DFT results

We ran PBEsol on Sc5CO5(100) (space group #12) (14.2 Å thick film) and found that its surface energy per unit area is 2.50 J m⁻².
We ran r²SCAN on Sr2CaPt8Pd (space group #12) and found that its D(E) averaged from about 0.4 eV below to about 0.4 eV above E_F is 0.580 states/eV per atom.
When the neutral O interstitial (O_i) in Sr2CaIn2As4 (space group #2) (36-atom simulation cell, with respect to the elemental phases) is calculated with BEEF-vdW (remark: doubtful: it includes the strain energy of another functional's geometry), the energy of formation is -2.11 eV.
When Mg4Mo3WN8 (space group Imm2) is calculated with OFR2, the calculated E_g is 0.72 eV.
When the (11-20) face of scandium monoantimonide (ScSb) (space group #194) (10.2 Å thick film) is calculated with r²SCAN, the surface energy per unit area is 1.11 J m⁻².
We ran r²SCAN on a Zr-for-Ta substitution (Zr_Ta) in triple perovskite barium cobalt tantalate (site fraction 1/4) and found that its unit cell dimension a is 5.780 Å, its c is 7.115 Å, its average nearest-neighbor distance at the 6-coordinate dopant site is 2.098 Å and its relative change in volume per atom is 0.327 %.
When YScAuAg(110) (space group #216) (9.8 Å thick film) is calculated with HISS (remark: doubtful: it includes the strain energy of another functional's geometry), the surface energy per unit area is 1.09 J m⁻².
We ran HSE06 on LaGa2Ge2 (space group #164) and found that its D(E) averaged from about 0.4 eV below to about 0.4 eV above E_F is 0.266 states/eV per atom.
When ordered PbSe0.5Te0.5(100) (space group #59) (13.3 Å thick film) is calculated with r²SCAN, the IP is 4.76 eV.
When the (010) surface of CsRbTlSb (space group Imm2) (12.4 Å film) is calculated with HSEsol, the electron affinity is 1.47 eV.
We ran MACE-MPA-0 (machine-learned potential) on Ba2Cd(110) (space group #139) (17.8 Å thick film) and found that its surface energy per unit area is 0.32 J m⁻².
We ran HSE06 on the neutral F interstitial (F_i) in Ga5AlAsSb5 (space group #6) (24-atom simulation cell, with respect to the elemental phases) (remark: doubtful: it includes the strain energy of another functional's geometry) and found that its energy of formation is -1.98 eV.